In4(P2S6)3 (P21/c) / r2SCAN+D4 / lattice parameter a: 6.888 Å / unit-cell parameter b: 10.544 Å / cell parameter along the c axis: 18.267 Å / β: 107.28 deg